{"formula": "ordered Mn₂In₀.₅Al₂.₅", "sg": "P4/nmm", "xc": "DFT-r2SCAN", "maximum atomic magnetic moment μ_max [Bohr magnetons]": 3.14, "spontaneous magnetization [T]": 0.00, "magnitude of the spin polarization at the Fermi level [%]": 0.00, "energy gain of the FM state over the most stable alternative spin configuration [meV per magnetic atom]": -23}
{"formula": "yttrium tantalum nitride (YTaN₂)", "sg": "Pnma", "case": "(012) surface plane", "xc": "DFT-r2SCAN", "workfunction [eV]": 2.77}
{"formula": "Ni3Be2", "sg": "P4/mmm", "xc": "DFT-PBEsol", "magnetic moment [μB per atom]": 0.00}
{"formula": "kagome Sn₂Fe₃", "case": "double counting: fixed, kelvin: 600", "xc": "r2SCAN+DMFT at 600 K with a fixed double counting, paramagnetic", "band gap of the paramagnetic state from DMFT [eV]": 0.0, "largest PM-state long-lived site magnetic moment along one axis calculated with DMFT [Bohr magnetons]": 1.63, "max. local √⟨m_z²⟩ (DMFT) [Bohr magnetons]": 2.26}
{"formula": "Cr₂Sn₃O₂₂P₄", "sg": "P1̄", "case": "(001) surface plane", "xc": "band alignment in G0W0 (on r2SCAN's bands)", "E_vac − E_VBM at the G0W0 level [eV]": 10.07, "E_vac − E_CBM (G0W0, most stable face) [eV]": 5.34}
{"formula": "SnIn₉LiSe₄S₁₂", "sg": "Pmm2", "xc": "r2SCAN+rVV10", "magnetic moment [μB per atom]": 0.00}
{"formula": "HfGe2", "sg": "I41/amd", "case": "(116) surface", "xc": "DFT-r2SCAN", "remark": "on (116), next to Ge and Hf", "activation barrier Ea for dissociative adsorption of H₂(g) calculated with the r2SCAN functional [eV]": 0.11, "H₂ dissociation barrier relative to the adsorbed molecule at the r2SCAN level [eV]": 0.55, "transition-state energy ETS for dissociative adsorption of H₂ (r²SCAN) [eV]": 0.11, "r2SCAN dissociative adsorption energy of H₂ (adjacent fragments) [eV]": -0.18}
{"formula": "ZnMgSiO₄", "sg": "P4₁22", "xc": "DFT-HSE06", "computed energy gap [eV]": 5.77}
{"formula": "strontium tantalum oxide (SrTa₄O₁₁)", "sg": "P6₃22", "case": "spin-unpolarized", "xc": "DFT-r2SCAN", "ρ [g/cm³]": 7.81, "cohesive energy [eV/atom]": 7.28}
{"formula": "NiCaP₂O₇", "sg": "P2₁/c", "case": "(100) surface plane, on: cation", "xc": "r2SCAN+U", "E_ads (CO, metal/metalloid ion site) [eV]": -0.58, "E_ads (H₂O, metal/metalloid ion site) [eV]": -0.98, "cation-site adsorption energy of CO relative to that of H₂O [eV]": 0.40}
{"formula": "LaCo2B2", "sg": "I4/mmm", "xc": "r2SCAN+rVV10", "magnetic moment [μB per atom]": 0.00}
{"formula": "MnFe14Ga", "sg": "Cmmm", "xc": "DFT-r2SCAN", "magnetic moment [μB per atom]": 2.48}
{"formula": "Ta3GaGe4As", "sg": "C2", "xc": "DFT-r2SCAN", "computed energy gap [eV]": 0.00}
{"formula": "scandium bismuth antimonide (Sc₅BiSb₄)", "sg": "I4/m", "xc": "r2SCAN+rVV10", "bulk modulus B [GPa]": 71}
{"formula": "nickel aluminum silicide (Ni₃Al₂Si₃)", "sg": "P4/nmm", "case": "(103) surface plane, spin-unpolarized", "xc": "DFT-r2SCAN", "surface formation energy [J/m^2]": 1.64}
{"formula": "LiZn6Mo16TcO56", "sg": "P1", "xc": "DFT-r2SCAN", "remark": "the magnetic order is undecided", "magnetic moment [μB per atom]": 0.05}
{"formula": "vanadium ditelluride", "sg": "P3̄m1", "xc": "r2SCAN+rVV10", "magnetic moment [μB per atom]": 0.00}
{"formula": "Mn₈Sb₁₆O₃₃", "sg": "P1", "xc": "r2SCAN+U", "volume per atom [Å3/atom]": 16.2}
{"formula": "Cd2P2Se6", "sg": "R-3", "xc": "r2SCAN+rVV10", "shear modulus μ [GPa]": 16.2, "E-modulus [GPa]": 40.7}
{"formula": "Zr2W3Si", "sg": "P63/mmc", "xc": "DFT-r2SCAN", "shear modulus μ [GPa]": 84, "E-modulus [GPa]": 221}
{"formula": "TlSiTe₂", "sg": "P4̄2₁c", "xc": "r2SCAN+rVV10", "computed energy gap [eV]": 1.47}
{"formula": "RhGaAl intermetallic", "sg": "F4̄3m", "xc": "DFT-r2SCAN", "magnetic moment [μB per atom]": 0.00}
{"formula": "W4ReB2P", "sg": "I4/mcm", "case": "(001) surface", "xc": "DFT-r2SCAN", "workfunction [eV]": 4.52}
{"formula": "ordered Ta₀.₅Nb₀.₅O₂", "sg": "P2₁", "xc": "G0W0 with spin-orbit coupling", "computed energy gap [eV]": 1.06}
{"formula": "CaBa₂O₂Br₂", "sg": "I4/mmm", "xc": "DFT-r2SCAN", "shear modulus μ [GPa]": 28, "E-modulus [GPa]": 71}
{"formula": "tungsten trioxide", "sg": "I23", "case": "ion: O, by: vacancy, directions: 3", "xc": "a search for hops corrected in HSE06 (with a learned potential, which alone relaxed some or all structures)", "V_O diffusion barrier E_mig for transport in all three directions at the HSE06 level [eV]": 0.51}
{"formula": "CsZr4N5", "sg": "R-3m", "xc": "r2SCAN+rVV10", "shear modulus μ [GPa]": 98, "E-modulus [GPa]": 247}
{"formula": "Ag₂₀Co₂₇Ge₂₅Si", "sg": "P6̄2m", "xc": "DFT-r2SCAN", "volume per atom [Å3/atom]": 14.6}
{"formula": "AlTlRbCsS₄", "sg": "C2/c", "case": "Be substitutional on Al", "xc": "the study of a defect (r2SCAN, against HSE06's band edges)", "impurity formation energy for a Fermi level at the center of the band gap [eV]": 0.75}
{"formula": "Na3LuY2(P2S6)3", "sg": "P-1", "xc": "r2SCAN+rVV10", "formation energy from the elements [eV/atom]": -1.08}
{"formula": "TaNiYCaO₆", "sg": "P2₁", "xc": "r2SCAN+U", "shear modulus μ [GPa]": 80, "E-modulus [GPa]": 208}
{"formula": "SiNH", "sg": "R3m", "xc": "r2SCAN+rVV10", "formation energy from the elements [eV/atom]": -0.66}